Calculated properties

Calculations on F incorporated on the N sublattice in InN (charge state +2) with r2SCAN meta-GGA yield a F off-site displacement Δr of 0.01 Å. Calculations on F incorporated on the As sublattice in AsIn (neutral charge state, relaxed off-site F, interstitial-vacancy-like configuration) with r2SCAN meta-GGA yield a F off-site displacement Δr of 1.20 Å. Calculations on F incorporated on the O sublattice in monoclinic HfO$_2$ (space group P2$_1$/c) (O_3c site, charge state q = -1) with r2SCAN meta-GGA yield a F off-site displacement Δr of 0.20 Å.